DFT results

At the rVV10 level, Sn2PdAg3Zr2 [Pn-3m] (remark: doubtful: it includes the strain energy of another functional's geometry) shows an enthalpy of mixing ΔH_mix from the Fm-3m end members ZrPd2Sn and ZrAg2Sn of -0.369 meV atom⁻¹.